DFT results

unterminated rutile SnO2(110), recoil ejection of Sn from the surface, single trajectory, Sn bonded to 5 O atoms of the slab and 1.59 Å lower than the highest atom, given 16.08 eV of kinetic energy along the outward normal, 1.29 nm² supercell, T = 0 K by r²SCAN molecular dynamics → rise of the Sn (at 10.17 fs) 0.51 Å, rise of the Sn (at 21.6 fs) 1.05 Å, rise of the Sn (at 33.82 fs) 1.58 Å, rise of the Sn (at 44.66 fs) 2.03 Å, rise of the Sn (at 58.66 fs) 2.57 Å, rise of the Sn (at 71.81 fs) 3.01 Å
amorphous indium gallium zinc oxide with an atomic ratio of In:Ga:Zn = 1:1:2, O atom (bonded to 2 In and 1 Ga; 2.80 Å from the defect) at an O vacancy holding one H (charge -1; as H on metal; the missing O was bonded to 2 In and 2 Zn; nearest metals Zn at 1.9 Å, In at 2.1 Å, Zn at 2.7 Å, In at 3.0 Å and Ga at 3.2 Å) by HSE06 on r²SCAN geometries (remark: such values missed their lab check; a learned potential made the glass; metals trap two of the electrons, and in HSE06 such forms are almost never as stable as charge +1) → quadrupole coupling C_Q of ¹⁷O 4.42 MHz
CHC(C)OH(ads) → CHC(C)O(ads) + H(ads) on the Ir(100) surface by rev-vdW-DF2 → O-H distance in the transition state (breaking bond) 1.44 Å, magnitude of the transition state's imaginary frequency (rigid slab) 1357 cm-1, net Bader charge on the adsorbate in the transition state -0.48 e, zero-point correction to the forward barrier -0.20 eV
As dangling bond with mixed Al/Ga/In back bonds (one of each) near the As-terminated In0.5Ga0.5As(001)/Al2O3 interface, 1.0 Å into the In0.5Ga0.5As from interface 2, the lower As-terminated (001) face of In0.5Ga0.5As against Al2O3, total charge -1, reaction: As-H → bare As + H in a nearby bond by r²SCAN (remark: one path at one site in one model; the bonds that change differ from those named; not checked against measurements) → energy of the initial state relative to the neutral passivated site alone and an electron at the conduction edge of In0.5Ga0.5As 0.60 eV, energy of the transition state relative to the neutral passivated site alone and an electron at the conduction edge of In0.5Ga0.5As 1.49 eV, energy of the final state relative to the neutral passivated site alone and an electron at the conduction edge of In0.5Ga0.5As 0.66 eV
polar orthorhombic (Pca21) HfO2 with Sc on 6.25% of the cation sites and H on 3.12% of the anion sites, stress-free, one quasi-random Hf30Sc2O62H2 cell, uniform polarization reversal through the tetragonal structure by r²SCAN (remark: not checked against measurements) → switching barrier 79.3 meV per formula unit, energy of the reversed state relative to the start, with the dopants left in place 5.8 meV per formula unit, spontaneous polarization (half the charge switched along c) 49.9 μC/cm²
Re in P63/mmc, Na on Re's site by r²SCAN → Bader charge of Na 0.72 e, magnetic moment of Na 0 μB, relaxation volume 2.2 Å³, shortest Na-Re distance 2.78 Å
NiSi (nickel monosilicide) in Pnma, C in an interstitial position, most favorable position, C surrounded by 3 Si and 3 Ni atoms by r²SCAN → shortest C-Si distance 1.81 Å, shortest C-Ni distance 1.91 Å, distance of C from the nearest ideal Ni site 1.54 Å
V solute at the (11-21)[1-100] symmetrical tilt grain boundary in hcp Ru, optimal segregation site, A = 0.84 nm² per solute atom by r²SCAN → shortest V-Ru distance from the solute 2.50 Å, Bader charge of the V solute 1.17 e, Hirshfeld magnetic moment of the V solute 0.00 μB, Voronoi volume of the V solute 13.5 Å³
H3PO4-mediated Sn–O bond scission in aqueous Sn(CH3)(OH)2-OSn(OH)2CH3 (a molecular model of a tin-oxo photoresist), plus 3 explicit H2O, etchant conc. 1 M, route beginning with attachment of the incoming group to the metal by LC-ωPBE-D3(BJ)/SMD//B3LYP-D4 (remark: this method missed its lab check; the change with temperature is unreliable; a deeper minimum may come first, from which it would be higher; rough, as its top isn't a saddle; the metal has fewer neighbors than in many solids, so may react far more easily than its film; the metal may hold too few waters; ωB97M-V's barriers on metals are below measured ones; forms with a further bridge, which can be much lower, were left out) → log10 of the Eyring rate per bond in s⁻¹ (160 °C, 1 mol/L of etchant) 9.8
AlCl2F adsorbed on Al-terminated D023-ZrAl3(110) by RPBE//rev-vdW-DF2 (remark: the same calculation in rev-vdW-DF2 missed its lab check) → adsorption energy (negative if bound) -1.55 eV, formation energy (against Al(s), HCl(g), HF(g) and H2(g)) -4.65 eV
TaC (tantalum carbide) in Fm-3m, free-standing 0.79 nm diameter [110] nanowire, 14-atom Ta7C7 repeat unit, axial transport at 300 K by RPBE on rescaled r²SCAN geometries (remark: not checked against measurements; functionals differ widely on its moments) → ballistic conductance 4.80 G₀, ballistic conductance per cross-sectional area 0.744 ×10¹⁵ S/m², ratio to the bulk's ballistic conductance per area 0.703, ratio to the bulk's conductivity (at the same constant relaxation time) 0.246, share of the ballistic conductance in the majority spin channel 66 %
diamond-cubic germanium, defect pair of Bi at a substitutional site and P at a substitutional site, at the measured lattice, charge 0, C3v symmetry, local vibrational mode: the only one, 2-fold degenerate by r²SCAN → harmonic wavenumber 370 cm-1, harmonic wavenumber (64-site cell, one k-point) 366 cm-1
bare monoclinic HfO2(001), N atom (in H7NSi3; bonded to 3 Si) of reacted trisilylamine (split into H8NSi3 (on Hf and O) and H (on Hf)), coverage 0.95 per nm² by r²SCAN ΔSCF on r²SCAN+rVV10 geometries (remark: its lab check passed, but had no case like this; the surface is metastable, as it has a lower form; other products may be lower) → core-level N 1s binding energy (from the vacuum level of the adsorbate-free surface, calibrated to one measured line) 403.07 eV
gaseous Al(Me-amd)(C2H5)2, 10 Pa in 100 Pa of N2, Me-amd: N,N'-dimethylacetamidinate by unimolecular rate theory on ωB97M-V//PBE0-D3(BJ) (remark: this method missed its lab check on main-group rates) → log10 of the total one-step unimolecular decomposition rate in s⁻¹ (400 °C) -2.7
polar orthorhombic (Pca21) HfO2 with Sr on 3.12% of the cation sites and Mo on 3.12% of the cation sites, stress-free, one quasi-random Hf30SrMoO64 cell by r²SCAN+rVV10 (remark: not checked against measurements) → lattice constant a 5.246 Å, lattice constant b 5.032 Å, lattice constant c 5.061 Å
tetragonal P42/nmc Hf0.5Zr0.5O2 co-doped with Sc on 3.12% of cation sites and F on 1.56% of anion sites, fully relaxed Zr16Hf15ScO63F supercell, one special quasi-random structure by r²SCAN+rVV10 (remark: this method missed its lab check; functionals disagree widely) → mean static permittivity (at fixed strain) 66.1, lowest principal static permittivity (at fixed strain) 17.8, middle principal static permittivity (at fixed strain) 81.2, highest principal static permittivity (at fixed strain) 99.3